HSE06 (relaxed in HSE06) run on substitutional F on the O site in amorphous In-Zn-O (In:Zn = 1:1) (remark: a learned potential made the glass; not checked against measurements) finished: standard deviation across sites of the reaction energy ΔE for V_O (q = +2) + ½F2 → filled vacancy (q = +1) at EF = E_CBM = 0.33 eV